Simulation summary

Compound, Space group, Method, Result
triclinic C30H40N2O2S4, P-1, r²SCAN+rVV10, N quadrupolar coupling magnitude 3.65 MHz; highest N NQR frequency 2.90 MHz
triclinic CuNbO3F, P-1, DFT-r2SCAN, Nb quadrupolar coupling magnitude 47.1 MHz; highest Nb NQR frequency 7.84 MHz; EFG Vzz (F) 8.67 ×10²¹ V/m²; F quadrupolar asymmetry parameter ηQ 0.68
monoclinic NiGeSe3, C2/m, r²SCAN+rVV10, Ge quadrupolar coupling magnitude 0.952 MHz; highest Ge NQR frequency 0.158 MHz
tetragonal SrCaF5, P4/mmm, DFT-r2SCAN, Ca quadrupolar coupling magnitude 0.476 MHz; highest Ca NQR frequency 0.102 MHz
orthorhombic K2AgNbS4, Fddd, r²SCAN+rVV10, S quadrupolar coupling magnitude 8.04 MHz; highest S NQR frequency 4.12 MHz
LaPd2Sn, P63/mmc, DFT-r2SCAN, Pd quadrupolar coupling magnitude 137 MHz; highest Pd NQR frequency 41.1 MHz; EFG Vzz (Sn) 10.1 ×10²¹ V/m²; Sn quadrupolar asymmetry parameter ηQ 0.00
monoclinic CsRb2NpCl6, P21/c, r²SCAN+U, Rb quadrupolar coupling magnitude 9.54 MHz; highest Rb NQR frequency 5.07 MHz
tetragonal CaCoCuGe2, I-4m2, DFT-r2SCAN, Co quadrupolar coupling magnitude 46.9 MHz; highest Co NQR frequency 10.0 MHz; EFG Vzz (Cu) 0.61 ×10²¹ V/m²; Cu quadrupolar asymmetry parameter ηQ 0.59; Cu quadrupolar coupling magnitude 3.25 MHz; highest Cu NQR frequency 1.72 MHz
rhombohedral Li2SrCaBr6, R3, r²SCAN+rVV10, Ca quadrupolar coupling magnitude 0.482 MHz; highest Ca NQR frequency 0.103 MHz
triclinic C9H20LiN3O2S, P-1, r²SCAN+rVV10, S quadrupolar coupling magnitude 4.62 MHz; highest S NQR frequency 2.62 MHz
monoclinic K2SnSeS, P21/m, r²SCAN+rVV10, S quadrupolar coupling magnitude 17.3 MHz; highest S NQR frequency 8.70 MHz
rhombohedral CuIrS2, R-3m, DFT-r2SCAN, S quadrupolar coupling magnitude 2.08 MHz; highest S NQR frequency 1.04 MHz
orthorhombic Hf2Ir5Ge, Pbam, DFT-r2SCAN, Ge quadrupolar coupling magnitude 28.9 MHz; highest Ge NQR frequency 4.52 MHz
hexagonal BaSrIn2Sn2, P63/mmc, DFT-r2SCAN, Sr quadrupolar coupling magnitude 11.2 MHz; highest Sr NQR frequency 1.87 MHz; EFG Vzz (In) 6.01 ×10²¹ V/m²; In quadrupolar asymmetry parameter ηQ 0.00; In quadrupolar coupling magnitude 112 MHz; highest In NQR frequency 18.7 MHz
monoclinic Rb3Cu2CoF9, C2, r²SCAN+U, Co quadrupolar coupling magnitude 91.9 MHz; highest Co NQR frequency 19.7 MHz
monoclinic Na2MnNp2S6, C2/m, DFT-r2SCAN, Mn quadrupolar coupling magnitude 25.8 MHz; highest Mn NQR frequency 7.49 MHz